Calculated properties

compound; system; method; remark; oxygen-17 quadrupolar coupling C_Q [MHz]
amorphous InGaZnO4 of low density (5.53 g/cm³); O atom (bonded to 1 In and 2 Ga at 1.85 to 2.21 Å), defect-free, quenched sample 3; r2SCAN with semicore states; "such values missed their lab check; a learned potential made the glass"; 4.28